We ran r²SCAN on Ca solute atom at an Pt lattice site, coherent TB on (111), in Pt (space group Fm-3m) (remark: not checked against measurements) and found that its E_seg at the site nearest the fault plane, negative for binding is -0.064 eV and its segregation energy at the lowest-energy site near the fault (negative = bound) is -0.153 eV.

When substitutional Pd on the Si site 3.1 Å below the Ni-terminated δ-Ni2Si(100) surface (axes chosen so that b < a < c) is calculated with rev-vdW-DF2 (remark: this method missed its lab check on pure metals; a whole plane shifted sideways, so it may depend on the slab's size), the segregation energy E_seg with respect to the same type of site at a depth of 3.5 Å (negative if this site is favoured) is 0.07 eV.

We ran r²SCAN on a vacant titanium site at a basal (0001) fault of type I2 in Ti (space group P63/mmc) (remark: not checked against measurements; this method probably overstates the magnetism) and found that its E_seg at the site nearest the fault plane, negative for binding is -0.054 eV and its segregation energy at the lowest-energy site near the fault (negative = bound) is -0.083 eV.